## GaGeS3 [P-31m], (0001) slab
r2SCAN+rVV10 results
ionization energy: 6.30 eV

## yttrium monoaluminate [Pnma], (121) slab
r2SCAN results
ionization energy: 6.65 eV

## stannite-type Cu2ZnSiTe4, (001) slab
r2SCAN results
ionization energy: 4.66 eV

## La8Ag7AuO16 [P-1], (11-3) slab
r2SCAN results
ionization energy: 4.74 eV

## hexagonal perovskite barium nickel trioxide, (10-10) slab, no spin
r2SCAN+U results
ionization energy: 4.20 eV

## NaBiSe2 [R-3m], (10-14) slab
r2SCAN results
ionization energy: 5.04 eV

## ordered Mg0.5Hg0.25Cd0.25S [I-42m], (102) slab
r2SCAN results
ionization energy: 6.41 eV

## stannite Ag2CdGeSe4, (001) slab
r2SCAN results
ionization energy: 5.23 eV

## cristobalite-like germanium(IV) selenide [I-42d], (110) slab
r2SCAN+rVV10 results
ionization energy: 5.96 eV

## InAsS [P2_1/m], (100) slab
r2SCAN+rVV10 results
ionization energy: 4.57 eV

## KSmSe2 [R-3m], (10-14) slab
r2SCAN+rVV10 results
remark: 4f levels left out
ionization energy: 4.93 eV

## ZnAl2Te4 [I-4], (100) surface
r2SCAN results
ionization energy: 5.52 eV